Calculated properties

With r²SCAN ΔSCF on r²SCAN+rVV10 geometries, we obtain for a Si atom (bonded to 2 H and 2 N, and to N of the surface) of intact adsorbed SiH2(NEt2)2 on bare β-Si3N4(0001) (coverage 0.67 per nm²) (remark: its lab check passed, but had no case like this; the surface is metastable, as it has a lower form; partly dissociated, with a bond stretched by over 18%; at best metastable, as a reacted form is lower) a BE(Si 2p3/2) relative to E_vac of the surface prior to adsorption (single-line experimental calibration) of 106.76 eV, a Si 2p3/2 core-level shift with respect to the substrate line of -0.05 eV, an initial-state Si 2p3/2 chemical shift referenced to the substrate signal of -0.12 eV and a Si 2p3/2 XPS shift due to final-state effects, measured from the substrate's own peak of 0.07 eV. Calculations on a Si atom (in C5H16NSi, which has no bond to the surface; bonded to 3 C and N) of reacted SiMe3(NMe2) (turned into C5H16NSi (with H from the slab, with no bond to the surface)) on GaN(0001), with OH on three in four of the top Ga atoms and H2O on the rest (coverage 0.95 per nm²) with HSE06 ΔSCF on r²SCAN+rVV10 geometries (remark: its lab check passed, but had no case like this; the slab has an unscreened polarization field; the surface is metastable, as it has a lower form; the slab's own field lowers the top's lines by roughly 0.2 eV against the substrate's; other products may be lower) yield a BE(Si 2p3/2) relative to E_vac of the surface prior to adsorption (single-line experimental calibration) of 107.08 eV. With HSE06 ΔSCF on r²SCAN+rVV10 geometries, we obtain for a surface Si atom (bonded to 3 Si, and to N of the adsorbate; 1.1 Å below the adsorbate-free surface's top heavy atom) beside intact adsorbed pyridine on bare Si(111), with adatoms and rest atoms (2×2) (surface coverage 0.65 nm⁻²) (remark: the real surface's full reconstruction is left out) a BE(Si 2p3/2) relative to E_vac of the surface prior to adsorption (single-line experimental calibration) of 104.86 eV and a Si 2p3/2 core-level shift with respect to the substrate line of 0.76 eV. With PBEsol ΔSCF on r²SCAN+rVV10 geometries, we obtain for a surface Si atom (bonded to 4 Ni and Si, and to C of the adsorbate; level with the adsorbate-free surface's top heavy atom) beside intact adsorbed RuCp2 on bare Pnma-NiSi(010) (shortest cell edge along b) (surface coverage 0.89 nm⁻²) (remark: its lab check passed, but had no case like this; the thin slab distorts; the surface is metastable, as it has a lower form; partly dissociated, with a bond stretched by over 18%) a Si 2p3/2 BE (vs. EF, one-point calibration to experiment) of 99.67 eV and a Si 2p3/2 core-level shift with respect to the substrate line of -0.10 eV. With PBEsol ΔSCF on r²SCAN+rVV10 geometries, we obtain for a Si atom (bonded to 2 H, and to O of the surface) of intact adsorbed SiH2 on hydroxylated α-quartz SiO2(0001) (9.7 geminal OH/nm²) (surface coverage 0.70 nm⁻²) (remark: its lab check passed, but had no case like this) a BE(Si 2p3/2) relative to E_vac of the surface prior to adsorption (single-line experimental calibration) of 105.75 eV and a Si 2p3/2 core-level shift with respect to the substrate line of -2.69 eV. Calculations on a Si atom (bonded to 2 H and 2 N, and to O of the surface) of intact adsorbed SiH2(NEt2)2 on MgO(100) (clean surface) (surface coverage 0.57 nm⁻²) with PBEsol ΔSCF on r²SCAN+rVV10 geometries (remark: its lab check passed, but had no case like this) yield a BE(Si 2p3/2) relative to E_vac of the surface prior to adsorption (single-line experimental calibration) of 105.21 eV. Calculations on a Si atom (bonded to 3 O and C) of intact adsorbed (3-aminopropyl)triethoxysilane on (2×2)-O_hcp/Ru(0001) at θ_O = 0.25 (surface coverage 0.57 nm⁻²) with r²SCAN ΔSCF on r²SCAN+rVV10 geometries (remark: its lab check passed, but had no case like this) yield a Si 2p3/2 BE (vs. EF, one-point calibration to experiment) of 102.40 eV. Calculations on a Si atom (in Cl5Si2; bonded to 3 Cl and Si) of reacted Si2Cl6 (split into Cl5Si2 (on Al) and Cl (on Al)) on bare Al(111) surface (surface coverage 0.91 nm⁻²) with PBEsol ΔSCF on r²SCAN+rVV10 geometries (remark: its lab check passed, but had no case like this; other products may be lower; a charge-transfer final state, so the main line may lie higher) yield a Si 2p3/2 BE (vs. EF, one-point calibration to experiment) of 102.24 eV.